Calculated properties

formula & space group & functional & avg. Bader charge (Ni) [e] & avg. Bader charge (Ir) [e] & avg. Bader charge (Cu) [e] \\
\hline
Cu1 Ir1 Ni2 & Cmmm, no. 65 & DFT (r2SCAN) & 0.15 & -0.48 & 0.18 \\